First-principles data

formula  symmetry  method  result
rhombohedral Cl<sub>3</sub>Rb  R-3m, no. 166  r²SCAN+rVV10  conduction-band effective mass 1.39 m₀
orthorhombic B<sub>3</sub>MoNb  Cmcm, no. 63  DFT-r2SCAN  crystallographic density D<sub>x</sub> 7.61 g/cm^3; signed distance to the hull of all other phases (positive above) -8 meV per atom; cohesive energy of the solid 6.80 eV/atom; density of states at the Fermi level 0.32 per eV per atom
hexagonal AsHfOs  P-62m, no. 189  a learned potential, harmonic, on a structure that the potential relaxed and DFT didn't  wavenumber of the lowest-lying q = 0 optical phonon computed with an ML potential (negative for an unstable mode) 16 cm⁻¹; highest Γ-point phonon frequency without LO-TO splitting (machine-learning potential) 264 cm⁻¹; lowest phonon frequency at cell-doubling wavevectors from a machine-learning potential (negative if imaginary) -28 cm⁻¹; frequency of the most unstable phonon mode with a machine-learned interatomic potential (negative, or 0 if all modes are stable) -28 cm⁻¹; highest phonon frequency from a machine-learned interatomic potential 278 cm⁻¹
tetragonal AlAuSe<sub>4</sub>Si  I-4, no. 82  DFT-HSE06  calculated direct gap E<sub>g</sub>^dir 2.55 eV; calculated energy gap including spin-orbit interaction 2.19 eV